{"compound": "FeN (iron mononitride)", "system": "slab model of the (110) surface, ~9 Å thick, outermost Fe replaced by Ni", "method": "revPBE", "mean density of states in a window of roughly ±0.2 eV centred on E_F [states/eV per atom]": 0.701}